orthorhombic ordered Si0.5Sn0.5 [Fmmm, No. 69], +0.8% (010) biaxial strain by SevenNet-l3i5 (machine-learned potential) → average volume per atom 29.1 A^3/atom
InGa2Al3P6 [P3m1] by HSE06 → computed lowest direct bandgap 1.999 eV, directionally averaged hole effective mass (harmonic mean) 0.382 m_0, Hill shear modulus 48.25 GPa, E_VRH 121.7 GPa, second-order elastic constant C11 154.5 GPa, second-order elastic constant C12 55.84 GPa
rhombohedral ordered In0.8Ga0.2Sb [R3m, No. 160] by rVV10 (remark: doubtful: it includes the strain energy of another functional's geometry) → formation energy per atom -0.07 eV per atom
orthorhombic ZrSc2Pt3Pd3In3 [Imm2, No. 44] by HISS → average volume per atom 17.5 A^3/atom